{"compound": "Hf3Co6Al2In", "space_group": "Immm, orthorhombic", "method": "PBEsol+DMFT", "maximum PM-phase persistent d-shell moment [μ_B]": 0.429, "maximum equal-time d-shell moment [μ_B]": 1.437, "quasiparticle mass enhancement 1/Z": 1.815}